Calculated properties

| Formula | System | Method | Remark | Energy of the reversed state relative to the start, with the dopants left in place [meV per formula unit] | Spontaneous polarization (half the charge switched along c) [μC/cm²] |
|---|---|---|---|---|---|
| orthorhombic Pca2_1 Hf0.5Zr0.5O2 with La and Y on 3.12% and 3.12% of the cation sites and compensating V_O on 1.56% of the O sites | mechanically free, single SQS configuration Hf15Zr15LaYO63, uniform polarization flip, spacer layers turn polar and polar layers turn into spacers | r²SCAN | not checked against measurements | 14.7 | 46.0 |
| polar orthorhombic (Pca21) ZrO2 with Mg on 3.12% of the cation sites and compensating vacancies on 1.56% of the O sites | (001) film at +3% biaxial strain, one quasi-random Zr31MgO63 cell, uniform polarization reversal through the tetragonal structure | DFT-LDA | not checked against measurements; the tetragonal structure is no minimum here, so the path may pass by others | 7.1 | 42.4 |